{"formula": "Sr2MgAg", "sg": "No. 123", "xc": "HSE06", "remark": "doubtful", "Fermi-surface average of vF [10⁵ m/s]": 4.588}
{"formula": "Sc2IrPt", "sg": "P4/mmm", "xc": "r²SCAN+SOC", "Fermi-surface average of vF [10⁵ m/s]": 6.221}
{"formula": "L12 Pd3Cu", "xc": "HISS", "remark": "doubtful", "Fermi-surface average of vF [10⁵ m/s]": 5.090}
{"formula": "NaCl-type TmS", "experiment": "ordered moment 4 μB (for Tm)", "xc": "PBEsol", "Fermi-surface average of vF [10⁵ m/s]": 0.430, "spin polarization ratio near the Fermi energy [%]": -96.33, "largest atomic spin magnetic moment [μB]": 1.214}
{"formula": "BaSrRhGe", "sg": "No. 160", "xc": "HSEsol+SOC", "remark": "doubtful", "Fermi-surface average of vF [10⁵ m/s]": 2.919}
{"formula": "Sr2Ca", "sg": "No. 139", "xc": "PBEsol", "remark": "doubtful", "Fermi-surface average of vF [10⁵ m/s]": 2.616}
{"formula": "L12 AgCu3", "sg": "Pm-3m", "xc": "rev-vdW-DF2", "remark": "doubtful", "Fermi-surface average of vF [10⁵ m/s]": 8.598}
{"formula": "HfN", "sg": "No. 194", "xc": "r²SCAN", "remark": "doubtful", "Fermi-surface average of vF [10⁵ m/s]": 5.367}
{"formula": "Hf2FeIn", "sg": "P4/mmm", "xc": "LDA", "remark": "doubtful", "Fermi-surface average of vF [10⁵ m/s]": 2.192}
{"formula": "Hf2MnRh", "sg": "No. 123", "xc": "HSE06", "remark": "doubtful", "Fermi-surface average of vF [10⁵ m/s]": 4.777}
{"formula": "Ti3In", "sg": "No. 221", "xc": "r²SCAN", "remark": "doubtful", "Fermi-surface average of vF [10⁵ m/s]": 2.045}
{"formula": "TiNbMnRu", "sg": "No. 99", "xc": "MVS", "remark": "doubtful", "Fermi-surface average of vF [10⁵ m/s]": 4.345}
{"formula": "DyAg2In", "sg": "Fm-3m", "xc": "PBEsol+D3(BJ)+U", "Fermi-surface average of vF [10⁵ m/s]": 1.408}
{"formula": "VPd2Cu", "sg": "P4/mmm", "xc": "r²SCAN", "remark": "doubtful", "Fermi-surface average of vF [10⁵ m/s]": 3.426}
{"formula": "Fe2GeSi", "sg": "P4/mmm", "xc": "PBEsol", "remark": "doubtful", "Fermi-surface average of vF [10⁵ m/s]": 2.427}
{"formula": "BaPt3", "sg": "No. 166", "xc": "LDA", "remark": "doubtful", "Fermi-surface average of vF [10⁵ m/s]": 5.621}
{"formula": "Nb3In", "sg": "No. 123", "xc": "HSE06", "remark": "doubtful", "Fermi-surface average of vF [10⁵ m/s]": 3.641}
{"formula": "Sc2PdAu", "sg": "P4/mmm", "xc": "HSE06", "Fermi-surface average of vF [10⁵ m/s]": 7.039}